Computed values

compound	case	functional	remark	largest spin moment on one atom [μB]	measured
isoferroplatinum (Pt3Fe)	-	PBEsol	not the ground state	3.185	ordered moment 3.3 μB (Cu3Au type, for Fe, 0 K, saturation moment)
MnBr2	two-dimensional structure, lattice fixed to that of MnCl2	PBE	-	4.407	-